First-principles data

- gas-phase dissociative ionization e⁻ + AlH3(NMe3) → AlH3⁺ + NMe3 + 2 e⁻: r2SCAN-D4//ωB97X-D3(BJ) (remark: not checked against measurements) thermochemical threshold energy at 0 K 11.57 eV
- substitutional H on an O site in amorphous indium gallium oxide (In/Ga = 1/5), +1 charge state, H–Ga and H–In bond lengths 1.69 and 1.98 Å, shortest H···O distance 2.54 Å: r2SCAN (remark: a learned potential made the glass; this method's wavenumbers just missed their lab check) highest harmonic wavenumber of H 1601 cm-1, Bader charge of H -0.47 e